Simulation summary

HSE06+BSE run on cubic TaKO3 [Pm-3m, No. 221], [001], [110] shear strain component = +2.4% finished: refractive index at 589 nm with excitons = 2.349; vs observed: unstrained TaKO3 (cubic perovskite, Pm-3m): refractive index = 2.24 (single crystal, paraelectric phase)